First-principles data

[r2SCAN+rVV10] amorphous SiO2 surface carrying 4.1 × 10¹⁴ OH/cm², band of the C-H stretch of CH3 bonded to C (one mode per cell) at the reacting site before the step O-H* + O-Hf(NEtMe)3* → (O)2Hf(NEtMe)2* + HNEtMe (earlier: Hf(NEtMe)4 binds at O-H and loses NEtMe as HNEtMe), 1.5 nm² cell (remark: such values missed their lab check in r2SCAN+rVV10; one small patch, and a learned potential made the glass): ν̃_harm = 3078 cm^-1, anharmonic frequency (Morse estimate) = 2951 cm^-1, harmonic vibrational frequency upon H-to-D isotopic substitution = 2272 cm^-1
[ωB97M-V//ωB97X-D3(BJ)] gas-phase ion-pair formation e⁻ + Si(NMe2)3(OEt) → Si(NMe2)2(OEt)⁺ + NMe2⁻ + e⁻ (remark: not checked against measurements): thermochemical reaction threshold ΔE(0 K) = 9.02 eV
[PBEsol ΔSCF on r2SCAN geometries] TiN(001)/a-SiO2/TiN(001) stack with 1.7 extra O atoms per nm², N atom (bonded to 1 Si at 1.74 Å and 4 Ti at 2.13 to 2.51 Å; 0.7 Å outside the electrode's outer plane) in a stack (remark: atoms' shifts narrowly missed their lab check; one small model of the interface): Fermi-level-referenced N 1s binding energy (calibrated with one measured line) = 397.06 eV, N 1s core-level shift relative to the mean binding energy inside the electrode = -0.38 eV, N 1s XPS shift (initial-state part, referenced to the average peak position inside the electrode) = -0.59 eV, core-hole screening contribution to the N 1s binding energy shift from the average line position inside the electrode = 0.21 eV
[transition-state theory on r2SCAN+rVV10] pristine Cu(111), reaction HfCp(NMe2)3 → Hf(C5H5)(NMe2)2* + NMe2* (HfCp(NMe2)3 = (cyclopentadienyl)tris(dimethylamido)hafnium) at a full inhibitor layer of benzenethiol (bound by PhSH → C6H5S* + ½ H2; 5.4 per nm²), less one molecule per cell,, 1.48 nm² cell, gas at 10 Pa (remark: not checked against measurements; a surface atom is drawn up, over an unknown barrier; from a constrained structure, not a true saddle; the final products' energy is unknown; the inhibitors move aside, over an unknown barrier; with estimated vibrations): log10 of the net rate per site in s⁻¹ at 150 °C, ignoring competing reactions = -44.8, log10 of the net rate per site in s⁻¹ at 250 °C, ignoring competing reactions = -37.3, log10 of the net rate per site in s⁻¹ at 350 °C, ignoring competing reactions = -32.2
[HSE06] zinc-blende SiGe in F-43m, vacancy of Ge, an ordered alloy, net spin 1 μB at charge -1 and 2 μB at charge -2 (remark: the same atoms are lower as another defect; the spin is unsure; from an extrapolated curve; such barriers missed their lab check, and real ones can be far lower): classical thermal barrier for hole capture from the 1D configuration-coordinate model, starting charge state -2 = 0.62 eV
[r2SCAN-D4//ωB97X-D3(BJ)] electron-impact dissociative attachment of InOBr gas forming InO and Br⁻ (remark: not checked against measurements): thermochemical reaction threshold ΔE(0 K) = -0.44 eV
[RPBE//rev-vdW-DF2] dissociation of adsorbed C2H5 to adsorbed CH3 and CH2 on N-terminated ε-TaN(10-11) (remark: not checked against measurements): energy change of the surface reaction, each species adsorbed on its own = -0.52 eV
[scalar-relativistic CCSD(T)] an isolated pair of neutral Rb and Re atoms, lowest electronic state found, head-on collision, by centre-of-mass energy (remark: not checked against measurements): minimum internuclear distance at a collision energy of 300 eV = 0.942 angstrom, minimum internuclear distance at a collision energy of 1000 eV = 0.694 angstrom
[r²SCAN] interstitial F at the coincidence interface of RuAl(110) with Ta-terminated WC-type TaN(0001), one solute atom per 1.51 nm², matched at 6:10 surface cells, rotated by 24.7°, TaN strained by 1.6% and -0.5% (remark: this method missed its lab check; an idealized interface, with no sites tried inside the TaN; its electronic state is unsure; the host has moments that may be an artifact; the conductor would break within itself first): change in Griffith work of interfacial separation per solute atom (Rice-Wang, negative if embrittling), solute on the RuAl fracture surface = -2.42 eV, change in ideal work of separation per unit area on solute segregation, solute remaining on the RuAl surface = -0.26 J m-2
[r2SCAN on r2SCAN+rVV10 geometries] bare Rh(111), surface Rh atom (bonded to 9 Rh, and to Cl of the adsorbate; level with the adsorbate-free surface's top heavy atom; one of 6 alike) beside the adsorbed product of the step MoO2Cl* → MoO2* + Cl* (earlier: MoO2Cl2 dissociates at its bond to Cl), coverage 1.01 per nm² (remark: the product may have lower forms): ground-state q_Bader(Rh) = 0.09 e, Bader atomic charge q(Rh) in the core-hole final state, hole charge counted = -0.04 e, difference between the highest and lowest initial-state Rh 3d5/2 shifts of like atoms = 0.10 eV
[r2SCAN+rVV10] polar Pca2₁ ZrO2 containing Y on 6.25% of cation sites together with compensating O-site vacancies on 1.56% of O sites, (111) film at -3% biaxial strain, one quasi-random Zr30Y2O63 cell, uniform polarization reversal with the polar and spacer layers swapping roles: mean anion travel with respect to the cation sublattice = 0.562 angstrom, anion effective charge Z_eff averaged over its displacement = -1.98 e
[HSE06 ΔSCF on r2SCAN geometries] underdense amorphous InGaZnO4 of density 5.24 g/cm³, O atom (neighbours Zn at 1.97 Å (which has 4 O), Zn at 2.05 Å (4 O), In at 2.09 Å (5 O), Zn at 2.13 Å (4 O); 3.0 Å from the defect) at an O vacancy holding two H (charge 0; as two H on metals; the missing O was bonded to 1 In, 1 Ga and 1 Zn; nearest metals Ga at 1.7 Å, Zn at 1.8 Å, In at 2.7 Å, Zn at 2.8 Å and In at 3.5 Å) (remark: not checked against measurements; a learned potential made the glass): core-electron binding energy shift ΔCEBE of O 1s from the O mean in the defect-free film = -0.18 eV